Calculations on Mo2SSe3 (space group P21/m) with HSE06+D3 yield a computed E_gap of 1.42 eV. Calculations on tetragonal Zr₃Pd₅ (space group P4/mmm) (uniaxial strain ε = +0.75% along [110]) with DFT-PBEsol yield a mean density of states in a window of roughly ±0.2 eV centred on EF of 0.539 states/eV per atom, a strain energy per atom of 0.645 meV/atom and a uniaxial tensile stress (negative in compression) of 1.649 GPa. Calculations on hexagonal MgZn₅ (space group P6̄2m) (lattice fixed to that of AuZn₅) with DFT-r2SCAN yield a nearest-neighbor distance averaged over all atoms of 2.686 angstrom and a ⟨d⟩ from the Mg site to its 12 NNs of 2.778 angstrom. Calculations on cubic BaSnS₃ (space group Pm3̄m) (at 12 GPa) with DFT-r2SCAN yield an average volume per atom of 22.3 A^3/atom. Calculations on tetragonal BiOI with HSE06+D3(BJ) yield a computed E_gap of 2.24 eV. As measured, it has a band gap of 1.86 eV. Calculations on Ta3Ru4Zn (space group R-3m) with DFT-PBEsol yield a mean density of states in a window of roughly ±0.2 eV centred on EF of 0.534 states/eV per atom. Calculations on trigonal Ta₂Sn₃Te₁₀ (space group P3̄m1) (biaxially strained by +2% in the (0001) plane) with r²SCAN+D3(BJ) yield an average volume per atom of 31.2 A^3/atom. Calculations on Mg3Ni2PdGa3 (space group P-6) with vdW-DF yield a mean density of states in a window of roughly ±0.2 eV centred on EF of 0.432 states/eV per atom.